Task: estimate the r2SCAN-L result for Ge6SnSSe6 (R3m) (remark: doubtful: it includes the strain energy of another functional's geometry).
Answer: energy of formation -0.2 eV/atom

Task: estimate the r2SCAN result for AcRuCoO6 (No. 163).
Answer: energy of formation -1.9 eV/atom

Q: What does HSE06 give for TaVN (No. 129) (remark: doubtful: it includes the strain energy of another functional's geometry)?
A: The energy of formation is -1.0 eV/atom.

Task: estimate the PET-OMAD-S (machine-learned potential) result for LiAg2VS3Se (No. 8).
Answer: energy of formation -0.6 eV/atom

Task: estimate the MACE-MPA-0 (machine-learned potential) result for Au7Ag2In2 (No. 12).
Answer: energy of formation -0.1 eV/atom

Task: estimate the HSE06 result for PdLi8 (No. 139) (remark: doubtful: it includes the strain energy of another functional's geometry).
Answer: energy of formation -0.1 eV/atom

Task: estimate the vdW-DF3-opt2 result for TiCu5Au4 (No. 12) (remark: doubtful: it includes the strain energy of another functional's geometry).
Answer: energy of formation -0.1 eV/atom

Q: What does PBEsol give for NbGe2O6 (No. 162) (remark: doubtful: a missing or small moment may come from starting with too little spin, or none)?
A: The energy of formation is -2.0 eV/atom.

Q: What does PBEsol give for Pb2ScBiO6 (No. 148)?
A: The energy of formation is -1.7 eV/atom.

Task: estimate the r2SCAN+rVV10 result for Ba2IrAl (No. 160) (remark: doubtful: it includes the strain energy of another functional's geometry).
Answer: energy of formation -0.4 eV/atom

Task: estimate the PET-OMat-S (machine-learned potential) result for V5InC2 (Immm).
Answer: energy of formation -0.3 eV/atom

Q: What does PBEsol give for CoCuAs (P4/nmm)?
A: The energy of formation is -0.1 eV/atom.

Task: estimate the SOGGA11 result for ordered Ga0.5Al0.5Sb (No. 25) (remark: doubtful: it includes the strain energy of another functional's geometry).
Answer: energy of formation -0.1 eV/atom

Q: What does rev-vdW-DF2 give for MgZrO3 (No. 99)?
A: The energy of formation is -3.0 eV/atom.

Q: What does r2SCAN give for Cd3PbTe4 (P-43m)?
A: The energy of formation is -0.5 eV/atom.

Q: What does PBEsol give for Ti3Ir2NiGa2Si (No. 38)?
A: The energy of formation is -0.8 eV/atom.

Q: What does WC give for YPdAu4 (No. 216) (remark: doubtful: it includes the strain energy of another functional's geometry)?
A: The energy of formation is -0.5 eV/atom.

Q: What does optB88-vdW give for Ti4IrNi3 (No. 166) (remark: doubtful: it includes the strain energy of another functional's geometry)?
A: The energy of formation is -0.5 eV/atom.

Q: What does GAM give for Mg2AlSi2 (No. 71) (remark: doubtful: it relaxed to a cell whose proportions differ from the given one's by over 8%)?
A: The energy of formation is 0.3 eV/atom.

Task: estimate the r2SCAN result for C20H8Br2Mn2O8S2 (No. 2) (remark: doubtful: it includes the strain energy of another functional's geometry).
Answer: energy of formation -0.4 eV/atom

Task: estimate the optPBE-vdW result for In3Al2BP6 (No. 156).
Answer: energy of formation -0.2 eV/atom

Q: What does PBEsol give for Cd2Ta3O8 (C2/m)?
A: The energy of formation is -2.1 eV/atom.

Q: What does LDA give for Ge2Mg2STe3 (No. 123) (remark: doubtful: it includes the strain energy of another functional's geometry)?
A: The energy of formation is -0.5 eV/atom.

Q: What does r2SCAN give for Cu2CdSiS3Se (Cm)?
A: The energy of formation is -0.6 eV/atom.